Computed values

CHGNet 0.3.0 (machine-learned potential) run on SrRh2As2 (I4/mmm), +3.6% uniaxial strain along [001] finished: lowest optical phonon frequency at Γ (imaginary shown as negative) = 53.83 1/cm
MACE-MPA-0 (machine-learned potential) run on Ga4Lu2Mn3Ni (C222) (remark: not the ground state) finished: atomic volume = 17 Å³/atom
r2SCAN+D3(BJ) run on Bi2OS2 (C2/m) finished: lowest optical phonon frequency at Γ (imaginary shown as negative) = 33.55 1/cm
HSE06 run on BeZn4S4Te (R3m), -1.2% uniaxial strain along [11-20] finished: average transverse strain = 0.330 %
r2SCAN run on As5BGa4 (R3m), -1% [11-20] uniaxial strain finished: lowest optical phonon frequency at Γ (imaginary shown as negative) = 48.69 1/cm
rVV10 run on L1₂-ordered AgPt3, -0.8% [001] uniaxial strain (remark: doubtful) finished: mean density of states in a window of roughly ±0.2 eV centred on E_F = 1.000 states/eV per atom
rSCAN run on BeCdHgS3 (Imm2) finished: hole conductivity effective mass (directional harmonic mean) = 0.363 m₀
vdW-DF3-opt2 run on OS3Zn4 (Pmn2_1) finished: calculated bandgap energy = 1.5 eV
r2SCAN+D3(BJ) run on BrGa2ITe2 (Cm) finished: hole conductivity effective mass (directional harmonic mean) = 0.425 m₀
PBEsol run on In2AlP2Bi (P-3m1) finished: atomic volume = 22 Å³/atom
MS2 run on VZn2 (P6/mmm) (remark: not the ground state; doubtful) finished: mean density of states in a window of roughly ±0.2 eV centred on E_F = 0.896 states/eV per atom, average electron speed at the Fermi level = 1.935 10⁵ m/s
HSE06 run on HfN4TaV2 (Pmm2) finished: mean density of states in a window of roughly ±0.2 eV centred on E_F = 0.370 states/eV per atom
r2SCAN-L run on La2MgNTl (P4/mmm) finished: atomic volume = 24 Å³/atom
SCAN run on As4Br4SSe3 (Cm) (remark: doubtful: it includes the strain energy of another functional's geometry) finished: ΔE_f = -0.4 eV/atom
r2SCAN run on BaHfN2 (P4/nmm) finished: ΔE_f = -1.6 eV/atom
rMS-RPBEl run on AsCu (P-3m1) finished: atomic volume = 18 Å³/atom
r2SCAN run on Be3MgTe4 (P-43m) finished: atomic volume = 25 Å³/atom
GFN1-xTB (tight binding) run on Ge3Si5 (P1) finished: mean density of states in a window of roughly ±0.4 eV centred on E_F = 0.189 states/eV per atom, maximum zone-centre phonon frequency ω_max of the modelled cell = 383.3 1/cm, mixing energy relative to Si and Ge in the Ia-3 structure = -79.30 meV atom⁻¹
B3PW91 run on YHBr2 (P63/mmc), -2.4% biaxial strain in the (0001) plane finished: calculated minimum direct band gap = 5.200 eV
HSEsol run on AlGaRu (Cmcm) (remark: doubtful) finished: calculated minimum direct band gap = 0.789 eV
r2SCAN run on Lu2YBiO6 (R3), on the lattice of Lu2BiSbO6 finished: lowest optical phonon frequency at Γ (imaginary shown as negative) = 66.05 1/cm, orientationally averaged electronic relative permittivity ε_r,∞ = 4.230, mean long-wavelength refractive index = 2.057, birefringence (n_e − n_o) = -0.043
SOGGA run on Fr2H4Zn (I4/mmm) finished: shear modulus (VRH average) = 14.82 GPa, VRH Young's modulus = 34.62 GPa, elastic stiffness coefficient c11 = 40.58 GPa, elastic stiffness coefficient c12 = 11.43 GPa, elastic stiffness coefficient c13 = 7.38 GPa
r2SCAN run on F8InPt2 (C2/m) finished: minimum distance from Pt to its nearest neighbors = 1.934 angstrom, first-shell Pt bond distance (max.) = 2.018 angstrom
PBEsol run on CHf2Sb (P6_3/mmc) finished: bulk modulus = 154 GPa
HSE06 run on B2Co2La (I4/mmm), at 3 gigapascals finished: atomic volume = 13 Å³/atom
HSEsol+SOC run on BaLi2Sb2Sr (P-3m1), constrained to the Li2BaCaSb2 lattice finished: calculated bandgap energy = 0.6 eV
HSE06 run on Hf3ZrO (Pm-3m) finished: bulk modulus = 139 GPa
MACE-MPA-0 (machine-learned potential) run on In2MgO6Zn2 (R3m) finished: elastic stiffness coefficient c44 = 48.18 GPa, ν_VRH = 0.335, longitudinal sound speed in the polycrystalline material = 5.803 km s⁻¹, shear sound speed (polycrystalline) = 2.889 km s⁻¹, Θ_D (elastic) = 407.8 K
PBEsol run on Cd3Se2Te4Zn3 (Cm) finished: atomic volume = 29 Å³/atom
PBEsol on HSE06 bands + spin-orbit coupling run on Al2CS (P-4m2), [001]–[110] shear strain: +4.5% finished: isotropically averaged electron mobility μ_e at 300 K = 778.8 cm²/(V s), directionally averaged hole mobility at 300 K = 157.9 cm²/(V s)
MACE-MPA-0 (machine-learned potential) run on CuEuIrZn (R3m) finished: elastic stiffness coefficient c44 = 19.54 GPa, ν_VRH = 0.305, longitudinal sound speed in the polycrystalline material = 3.399 km s⁻¹, shear sound speed (polycrystalline) = 1.799 km s⁻¹, Θ_D (elastic) = 218.8 K
HSE12s run on TiPt3In2 (P4/mmm) finished: mean density of states in a window of roughly ±0.2 eV centred on E_F = 0.266 states/eV per atom